P4mm KNbO3(001) ferroelectric capacitor with SrO-terminated SrNbO3(001) top and bottom electrodes in short circuit, 17 cation planes thick, ending in NbO2, cubic perovskite SrNbO3 strained to fit the film, started as one domain, polarity named as it started, at the interface that the polarization points away from; r²SCAN+rVV10 (remark: not checked against measurements; the film split into two opposed domains, so its polarization and field are only means); areal density of contacts from the film's Nb to the electrode's O 6.3 per nm²; shortest length of contacts from the film's Nb to the electrode's O 2.17 Å; mean length of contacts from the film's Nb to the electrode's O 2.17 Å; areal density of contacts from the film's O to the electrode's Sr 25.4 per nm²; shortest length of contacts from the film's O to the electrode's Sr 2.64 Å; mean length of contacts from the film's O to the electrode's Sr 2.64 Å